First-principles data

optB88-vdW//rev-vdW-DF2 predicts that HCHO* dissociation to CH2* + O* on CH2CHCHCH2/Mo(110) with 1.8 CH2CHCHCH2 species/nm² (1.12 nm² cell) (remark: the same calculation in rev-vdW-DF2 missed its lab check on clean surfaces' barriers; the layer has a lower arrangement that the search missed; any barrier to entering the layer is left out) has an E_a,app (from the gas-phase reactant) of -1.94 eV.

optB88-vdW//rev-vdW-DF2 predicts that the reaction Ir(CH2CHCHCH2)(Cp)* → Ir(CH2CHCCH2)(Cp)* + H* on Ir(111) precovered with 1.9 (Cp) per nm² (1.61 nm² cell) (remark: the same calculation in rev-vdW-DF2 missed its lab check on clean surfaces' barriers; the layer has a lower arrangement that the search missed; any barrier to entering the layer is left out) has an E_a,app (from the gas-phase reactant) of -0.66 eV.

rev-vdW-DF2 gives the Ru(acac)2(CO)2* → Ru(CH3C(O)CHC(CH2)O)(acac)(CO)2* + H* step on Ru(0001) with 3.8 NH per 100 Å² preadsorbed (1.59 nm² cell, acac: acetylacetonate) (remark: this method missed its lab check on clean surfaces' barriers; any barrier to entering the layer is left out) an E_a,app (from the gas-phase reactant) of -2.14 eV.

optB88-vdW//rev-vdW-DF2 gives the elementary step N2H4* → 2 NH2* over Rh(211) in the presence of 1.7 coadsorbed acac ligands per nm² (1.78 nm² cell, acac: acetylacetonate) (remark: the same calculation in rev-vdW-DF2 missed its lab check on clean surfaces' barriers; any barrier to entering the layer is left out) an E_a,app (from the gas-phase reactant) of -1.41 eV.